Calculated properties

At the r²SCAN level, the (001) ScHfZrAl surface (Pmmm) shows an E_surf of 1.65 J/m2. At the HSE06 level, KTaW₃O₁₂ (R-3) shows a heat of formation of -2.32 eV atom⁻¹. According to HSE06, Li₄Mg₂₄Zn₈Hf₃O₄₀ (P1) has a calculated band gap of 5.23 eV. At the HSE06 level, InGa3Sb4 (P-43m) shows a calculated Eg (direct) of 0.53 eV. Experiment gives Ga0.75In0.25Sb (alloy, F-43m) a band gap of 0.5 eV (polycrystal, 300 K, electrical and optical). According to r²SCAN, Pd₄Pt₂SnSi₂ (Pm) (remark: with spin-orbit coupling) has a decomposition energy (negative if stable) of 32 meV/atom. According to r2SCAN+D4, TiNbTe₄ (C2/m) has a ρ_calc of 6.52 g/cm^3, a decomposition energy (negative if stable) of 25 meV/atom and a density of states at the Fermi level of 0.57 per eV per atom. According to r²SCAN, the (101) Li₃Ca₂PN₄ surface (P2₁/m) has an E_surf of 1.01 J/m2. According to r²SCAN, Sr₂Ga₂O₅ (P2₁/c) has a hole self-trapping energy of 0.90 eV and a separation between the STH level and the top of the valence band of 2.32 eV. According to r2SCAN+rVV10, CsHgBr₃ (Pm-3m) has a bulk elastic modulus of 31 GPa. According to r2SCAN+rVV10, the (10-10) PdXe₃₅ surface (P-6m2) has an E_surf of 0.08 J/m2. According to r2SCAN+U, Magnéli phase V₆O₁₁ has a maximum local magnetic moment of 1.40 Bohr magnetons, a magnetization of 0.54 T and an energy gain of the FM state over the most stable alternative spin configuration of 5 meV per magnetic atom. According to r²SCAN, the (011) GeSBrCl surface (Pna2₁) has an E_surf of 0.03 J/m2.